First-principles data

(0001) surface of ruthenium with every fcc hollow occupied by one hydrogen atom, O atom (in C3H7O; bonded to C, and to 3 Ru of the surface) of reacted acetone (turned into C3H7O (with H from the slab, on Ru)), coverage = 0.99/nm2; r2SCAN+rVV10 (remark: other products may be lower); d(O–C) 1.45 Å; shortest adsorbate–surface O–Ru distance 2.13 Å; longest O–Ru bond length to the surface 2.17 Å; perpendicular height above the outermost heavy atom of the adsorbate-free substrate 1.5 Å
α-cristobalite SiO2(101) with 4.9 Q³ silanols/nm², O atom (in a molecule with no bond to the surface; bonded to C; accepting 2 H bonds from O) of intact adsorbed butanal, coverage = 0.61/nm2; r2SCAN+rVV10 (remark: at best metastable, as a reacted form is lower); d(O–C) 1.22 Å; shortest d(H···A) of the accepted O–H···A hydrogen bonds 1.72 Å; perpendicular height above the outermost heavy atom of the adsorbate-free substrate 1.2 Å
clean Mo(110), O atom (bonded to C, and to 3 Mo of the surface) of intact adsorbed EtCOOH, coverage = 0.89/nm2; r2SCAN+rVV10; d(O–C) 1.45 Å; shortest adsorbate–surface O–Mo distance 2.14 Å; longest O–Mo bond length to the surface 2.33 Å; perpendicular height above the outermost heavy atom of the adsorbate-free substrate 1.4 Å
clean m-HfO2(001), O atom (bonded to C, and to Hf of the surface; accepting an H bond from O) of intact adsorbed acetylacetone (enol), coverage = 0.95/nm2; r2SCAN+rVV10 (remark: the surface is metastable, as it has a lower form; at best metastable, as a reacted form is lower; a bond of the surface opens); d(O–C) 1.36 Å; interatomic distance of the O-Hf bond (adsorbate to substrate) 2.00 Å; hydrogen-bond distance to the H of the donor O–H group 1.73 Å; perpendicular height above the outermost heavy atom of the adsorbate-free substrate 0.7 Å